According to HSE06 on r2SCAN geometries, an O atom (bonded to 2 In and 2 Zn; 4.00 Å from the defect) at interstitial H (charge +1; as a hydroxyl; nearest metals In at 2.6 Å, In at 2.6 Å, In at 2.7 Å, In at 2.7 Å and In at 2.8 Å) in amorphous In-Ga-Zn-O (In:Ga:Zn = 5:1:3) (remark: such values missed their lab check; a learned potential made the glass) has a ¹⁷O quadrupolar coupling constant C_Q of 2.32 MHz.
At the r²SCAN level, As_Si at the coincidence-site-lattice interface between Si-terminated NiSi2(111) and O-terminated α-quartz SiO2(0001) (most favorable segregation site, 1 solute per 0.88 nm², supercell with 7:4 surface cells, rotation angle 19.1°, in-plane strains in SiO2 of 2.4% and 2.4%) (remark: an idealized interface, with no sites tried inside the SiO2; the partner has distorted) shows a minimum As-Ni distance from the solute of 2.36 Å, a minimum As-Si distance from the solute of 2.79 Å, a Bader charge of the arsenic solute of -0.10 e and a Voronoi volume of the As solute of 23.1 Å3.
According to PBEsol on HSE06 geometries, a nearest-neighbor Y(Al)–B(Al) pair in 2H-aluminium nitride (charge +1, spin 1/2, about Cs symmetry, nucleus: B with 3 N at 1.46 to 1.53 Å, part of the defect, 2.82 Å from the atom with the most spin) has a ¹¹B Fermi contact term A_iso of 2.18 MHz, an axial part b of the boron-11 hyperfine tensor (where A∥ = a + 2b) of 0.59 MHz, a ¹¹B nuclear quadrupole coupling eQV_zz/h of 3.28 MHz and an integrated spin magnetization in the atom's Voronoi volume of 0.003 electrons.
According to PBEsol on HSE06 geometries, Ni on Ti's site in rutile TiO2 [P42/mnm] (charge -2, spin 1, about D2h symmetry, nucleus: Ni with 6 O at 2.04 to 2.05 Å, part of the defect and with the most spin) (remark: not checked against measurements) has a NQCC of ⁶¹Ni of 6.30 MHz.
According to ωB97M-V/SMD//B3LYP-D4, the aqueous cleavage of the Si-N bond of Si(OSi(OH)3)(OH)2-NHSiH3 (a cluster model of nitride with silica on it) by HF2⁻ with NH4⁺ (3 additional explicit water molecules, 1 M preassociated etchant, associative pathway) (remark: this method missed its lab check; ωB97M-V's Si-N barriers are far below those from measured etch rates) has a Gibbs free energy of activation ΔG‡ at 25 °C for the greatest climb from the reactants or any previously reached minimum of 43.0 kJ/mol and a decadic logarithm of the Eyring–Polanyi rate per bond in s⁻¹ at 25 °C with the pre-formed etchant complex at 1 mol dm⁻³ of 5.3.
According to r2SCAN ΔSCF on r2SCAN+rVV10 geometries, a surface Ru atom (bonded to 2 H and 9 Ru, and to Si of the adsorbate; 0.1 Å above the adsorbate-free surface's top heavy atom; one of 2 alike) beside intact adsorbed SiF2 on H/Ru(0001) (1 ML, fcc hollow) (at a coverage of 0.99/nm²) (remark: its lab check passed, but had no case like this; a bond of the surface opens) has a Ru 3d5/2 BE (vs. E_F, one-point calibration to experiment) of 279.77 eV, a Ru 3d5/2 core-level shift with respect to the substrate line of -0.22 eV, a Ru 3d5/2 core-level shift excluding final-state screening, relative to the same line of the substrate of -0.31 eV and a Ru 3d5/2 core-level shift from the substrate line (final-state part only) of 0.09 eV.
According to HSE06-D3(BJ)//r2SCAN+rVV10, the etch step (*Si)2SiF2 + Cl2(g) → (*Si)SiClF2 + *SiCl (Cl2 breaking the Si-Si back bond; once the site has reacted with 1 F2) on Si(100)-(2×1), with one F on each dimer atom (1.18 nm² cell) (remark: r2SCAN+rVV10 missed its lab check on barriers; a lower path may exist; for an etchant aimed at that atom, though a free one may go elsewhere; the molecule's second half may instead land elsewhere or escape) has an energy barrier for the reverse reaction of 3.10 eV.
According to r2SCAN+rVV10, an N atom (bonded to 2 C and Hf) of intact adsorbed Hf(NEtMe)4 on bare β-Si3N4(0001) (coverage 0.67 per nm²) (remark: the surface is metastable, as it has a lower form; partly dissociated, with a bond stretched by over 18%) has a smallest bond length d(N–C) of 1.45 Å, a length of the longest nitrogen–carbon bond of 1.46 Å, a N–Hf bond length of 2.12 Å and a height z (z = 0 at the top heavy atom of the adsorbate-free surface) of 3.2 Å.
At the LDA on r2SCAN+rVV10 geometries level, a (0001)-cut slab of B4 (wurtzite, P63mc) GaN with 6 cationic layers and vacuum on both sides (2×2 lateral cell of 35 Å², positive face decorated with OH⁻ and negative face with H⁺, 1 per face per cell) (remark: not checked against measurements; unsure, as the film's gap is nearly or fully closed in r2SCAN+rVV10; without spin, though a triplet is lower in r2SCAN+rVV10; it may have no barrier to the lower form; sensitive to the arrangement of H; only metastable) shows a vacuum level of the positively polarized surface relative to the negatively polarized surface of -2.29 eV.
According to DD-PBE0 on HSE06 geometries, a nearest-neighbor N(O)–Ca(Hf) pair in baddeleyite-type hafnium dioxide (charge -2, spin 1/2, on the O site with 4 Hf at a mean 2.20 Å, about C1 symmetry, nucleus: Ca with 6 O at 2.18 to 2.36 Å and 1 N at 2.48 Å, part of the defect, 2.48 Å from the atom with the most spin) has a C_Q(⁴³Ca) of 1.77 MHz and an integrated spin magnetization in the atom's Voronoi volume of 0.026 electrons.
At the HSE06 ΔSCF on r2SCAN+rVV10 geometries level, a surface Zn atom (bonded to H and 3 O; 1.4 Å below the adsorbate-free surface's top heavy atom) beside reacted B2H6 (rearranged) on hydroxylated wurtzite ZnO(0001) (5.6 bridging OH/nm²) (at a coverage of 0.92/nm²) (remark: its lab check passed, but had no case like this; the slab has an unscreened polarization field; the slab's own field lowers the top's lines by roughly 0.2 eV against the substrate's; its calibration, in a metal, may not carry over; other products may be lower) shows an E_B(Zn 2p3/2) (adsorbate-free surface E_vac = 0, calibrated to one experimental line) of 1024.55 eV.
According to r²SCAN, the recoil ejection of Br from the surface of initially bare amorphous InGaZnO4, then modified (added HBr: 1.7 per nm²) (kick along the outward normal to the Br atom, which has 1 Br-Ga bond to the surface and lies 0.52 Å below the highest atom, 1.16 nm² cell at 0 K) (remark: a learned potential made the glass) has a bond length d_Br–Ga to the substrate before the impulse of 2.30 Å, an atoms-in-molecules (AIM) charge on the kicked Br before the impulse of -0.52 e and a mean partial charge from Bader analysis on the gallium attached to it before momentum transfer of 1.72 e.